Calculated properties

DFT-HSE06 run on W4AlSe8 (F-43m), Cl substituting for Se (4-fold site), 1 in 16 finished: substitutional energy = 0.16 eV
DFT-PBEsol run on triclinic Cu2GeSe3TeZn (P1, #1) finished: enthalpy of mixing ΔH_mix from the I-4 end members Cu2ZnGeTe4 and Cu2ZnGeSe4 = 10.91 meV atom⁻¹
DFT-r2SCAN run on stannite copper zinc germanium selenide (I-42m, #121), Li dopant on a Cu site, on 1 of 8 sublattice sites finished: cell parameter a = 5.583 Å, unit-cell edge length c = 11.24 Å, mean dopant-site bond length (CN = 4) = 2.462 Å, relative change in mean atomic volume = 0.564 %
WC run on Zr3NbN3 (Cmcm), (010) surface, 9.0 Å film finished: electronic DOS in a window of about ±0.2 eV centered on the Fermi energy = 0.557 states/eV per atom
HSE12s run on trigonal Ca2CuNi3Si2 (11-20) surface (P3m1, #156), film thickness 7.9 Å finished: work function = 3.83 eV
DFT-PBEsol run on ZrPd6Bi (P4/mmm), neutral Zr-on-Pd antisite (next to 8 Pd and 4 Zr), 32-atom cell, from the pure elements finished: E_f = 1.19 eV
BEEF-vdW run on Ni4Zn, film, in (110) orientation,, ~12 Å slab cut parallel to {210} of the cubic parent structure, with Pt occupying the outermost Ni sites finished: work function = 5.21 eV
PET-OMat-S (machine-learned potential) run on Zr2PdAu3 (P4mm), Cd substituting for Pd, 1 in 4 finished: substitutional energy = 1.59 eV
mBEEF run on rhombohedral Pt2Te3 (R-3m, #166), Cd dopant on a Pt site (next to 3 Pt and 3 Te), on 1 of 16 sublattice sites (remark: doubtful: it includes the strain energy of another functional's geometry) finished: substitutional energy = 1.49 eV
PET-OMAD-S (machine-learned potential) run on monoclinic ordered Mg0.4Cd0.4Zn0.2S0.6Se0.4 (Cm, #8) finished: E_form = -0.91 eV atom⁻¹
BLYP run on Cu2CdSnBi2 (P-4m2) (remark: doubtful) finished: electronic DOS in a window of about ±0.4 eV centered on the Fermi energy = 0.407 states/eV per atom, enthalpy of mixing ΔH_mix from the F-43m end members CuSnBi and CuCdBi = 13.68 meV atom⁻¹
DFT-r2SCAN run on Mg2Rh (I4/mmm), (110) surface, 6.7 Å film finished: electronic DOS in a window of about ±0.2 eV centered on the Fermi energy = 0.439 states/eV per atom
DFT-r2SCAN run on monoclinic Ag2Co2Cu (001) surface (C2/m, #12), film thickness 5.5 Å finished: surface energy = 1.36 J/m²
vdW-DF run on monoclinic IrNiY2 (010) surface (P21/m, #11), film thickness 6.1 Å finished: electronic DOS in a window of about ±0.2 eV centered on the Fermi energy = 0.734 states/eV per atom
PET-OMat-S (machine-learned potential) run on Nb2TiVO8 (Imm2), (100) surface, 10.0 Å film (remark: doubtful: a label or description may not fit the structure that was computed) finished: surface energy = 0.54 J/m²
DFT-PBEsol run on trigonal Ag3Co5 (P3m1, #156) finished: electronic DOS in a window of about ±0.4 eV centered on the Fermi energy = 0.921 states/eV per atom, spin polarization around the Fermi energy = -63.54 %, arithmetic mean of the Voigt and Reuss shear moduli = 54.94 GPa, VRH-averaged elastic modulus E = 148.8 GPa, elastic stiffness constant C11 = 273.6 GPa, elastic stiffness constant C12 = 161.1 GPa